DFT results

crystal	system	theory	remark	EB(Ta 4f7/2) (EF = 0, calibrated to one experimental line) [eV]	XPS chemical shift of Ta 4f7/2 from the substrate component [eV]
Ta(110) (clean surface)	surface Ta atom (bonded to 10 Ta, and to 2 O of the adsorbate; 0.1 Å above the adsorbate-free surface's top heavy atom; one of 2 alike) beside reacted O3 (split into 3 × O (on Ta)), coverage 0.81 per nm²	RPBE ΔSCF on r²SCAN+rVV10 geometries	other products may be lower	22.52	0.95